Computed values

r2SCAN meta-GGA predicts that Bi substituting for W (15-fold site) in W5Si3 (C2/c) (1 in 20) has a density of states within about 0.4 eV of the Fermi level of 0.529 states/eV per atom. DFT (PBEsol) gives the (001) surface of Ag2S (P212121) (10.6 Å film) a surface energy of 0.45 J/m².